First-principles data

Formula; Symmetry; System; Functional; Interchain Eb (HSE06, no vdW) [meV/Å]
orthorhombic In1 S3 Sb1; Pnma; scheme: MBD-FI, parts: chains; HSE06 without dispersion (on r2SCAN+rVV10's structures); 182